{"compound": "CsSCN", "space_group": "#62", "method": "DFT-r2SCAN", "heat of formation [eV atom⁻¹]": -0.56, "measured": "formation enthalpy = -50 kcal/mol (298 K, thiocyanate)"}
{"compound": "AgCd2GaTe2S2", "space_group": "Cm", "method": "r²SCAN+rVV10", "calculated density [g/cm³]": 5.18, "ΔE vs. competing phases [meV/atom]": 147, "cohesive energy [eV atom⁻¹]": 2.93}
{"compound": "SrGaGe", "space_group": "P63/mmc", "system": "(10-14) surface", "method": "DFT-r2SCAN", "r2SCAN E_ads(H2, molecular) [eV]": -0.10}
{"compound": "BiSc3Te2", "space_group": "#71", "method": "DFT-PBEsol", "calculated density [g/cm³]": 6.63, "ΔE vs. competing phases [meV/atom]": 43, "density of states at the Fermi level [per eV per atom]": 0.61}
{"compound": "Ag2BeSiO4", "space_group": "#29", "method": "DFT-r2SCAN", "electron effective mass [mₑ]": 0.46}
{"compound": "Ca2Pt2Al", "space_group": "#15", "method": "DFT-r2SCAN", "fluorine adsorption energy calculated with the r²SCAN functional [eV]": -2.756}
{"compound": "(221) CsCl-type TmIr surface", "method": "DFT-r2SCAN", "γ_surf [J m⁻²]": 1.88}
{"compound": "LiAlCl4", "space_group": "P-42c", "system": "(001) surface", "method": "DFT-r2SCAN", "γ_surf [J m⁻²]": 0.14}
{"compound": "rock-salt YSe", "space_group": "Fm-3m", "method": "DFT-r2SCAN", "calculated density [g/cm³]": 5.84, "ΔE vs. competing phases [meV/atom]": -27, "cohesive energy [eV atom⁻¹]": 5.33, "density of states at the Fermi level [per eV per atom]": 0.50}
{"compound": "Pd8Ge2Te", "space_group": "#12", "method": "DFT-HSE06", "computed band gap E_g [eV]": 0.00}
{"compound": "GeCN3H6I3", "space_group": "#14", "method": "r²SCAN+rVV10", "G [GPa]": 4, "elastic modulus [GPa]": 11}
{"compound": "marcasite-type RuAs2", "method": "r²SCAN+rVV10", "E_b (hydrogenic donor) [meV]": 12.5, "hydrogenic donor radius [Å]": 18.0, "static permittivity ε_s in the screened Coulomb potential of a point charge": 31.2}
{"compound": "(310) Pr3CoC4 surface", "space_group": "#12", "system": "nonmagnetic calculation", "method": "DFT-r2SCAN", "work function Φ [eV]": 2.63}
{"compound": "(110) ordered Mg0.25Cd0.75Se surface", "space_group": "#215", "method": "band alignment in G0W0 (on r²SCAN's bands)", "ionization energy (G0W0) [eV]": 7.11, "one-shot GW electron affinity at the most stable facet [eV]": 4.73}
{"compound": "AuScO2", "space_group": "P63/mmc", "system": "(10-10) surface", "method": "the study of adsorption in HSE06+D4 (starting from r²SCAN's structures)", "energy of adsorption of H2O from the D4-corrected HSE06 hybrid functional [eV]": -0.88}
{"compound": "O3-NaVO2", "method": "DFT-r2SCAN", "remark": "the magnetic order is undecided", "magnetic moment [μB/atom]": 0.00}
{"compound": "Ba24Sr11VO36", "space_group": "#1", "method": "DFT-r2SCAN", "heat of formation [eV atom⁻¹]": -2.77}
{"compound": "Ca2InPN4", "space_group": "#31", "method": "a calculation of effective masses (r²SCAN on HSE06's structure, without spin-orbit coupling)", "electron density-of-states effective mass [mₑ]": 0.31, "hole density-of-states effective mass [mₑ]": 4.44, "average effective mass of holes [mₑ]": 2.79, "smallest splitting between the lowest and next conduction bands near the conduction band minimum [eV]": 1.27, "minimum directional electron effective mass [mₑ]": 0.19, "maximum directional electron effective mass [mₑ]": 0.43}
{"compound": "Ir7Ga", "space_group": "Fm-3m", "method": "DFT-r2SCAN", "G [GPa]": 189, "elastic modulus [GPa]": 478}
{"compound": "tetragonal SrSnO3", "space_group": "#140", "method": "DFT-r2SCAN", "calculated density [g/cm³]": 6.38, "ΔE vs. competing phases [meV/atom]": 7, "cohesive energy [eV atom⁻¹]": 5.19, "measured": "SrSnO3 (perovskite, Pnma): density = 6.434 g/cm³ (from unit-cell volume)"}
{"compound": "ScMnSi", "space_group": "Pnma", "method": "DFT-r2SCAN", "minimum site-exchange energy of two unlike atoms [eV]": 1.98}
{"compound": "CsPrO2", "space_group": "#194", "method": "DFT-r2SCAN", "heat of formation [eV atom⁻¹]": -2.73}
{"compound": "(311) YMn15Ni16 surface", "space_group": "#225", "method": "DFT-r2SCAN", "γ_surf [J m⁻²]": 2.05}
{"compound": "Sr2TcO4", "space_group": "#139", "method": "DFT-r2SCAN", "calculated density [g/cm³]": 5.73, "ΔE vs. competing phases [meV/atom]": -19, "cohesive energy [eV atom⁻¹]": 5.65}